Computed values

Compound & Space group & Case & Functional & Result \\
\hline
BiMnSrF & No. 129 & gap: HSE06 & r2SCAN with the gap of HSE06, with independent particles & thickness for OD 3 at 193 nm 54 nm; index of refraction of the film at 193 nm 1.16; 193 nm k value of the film 2.08 \\
W3O8 & No. 55 & - & r2SCAN+U & cell volume per atom 13 Å3/atom \\